Calculated properties

## Pt2S2SeTe (space group P3m1), neutral S vacancy (VS) (site 4 of 4), 36-site supercell, all Δμ = 0 relative to the elemental phases
r²SCAN+D3(BJ) results
E_form: 1.51 eV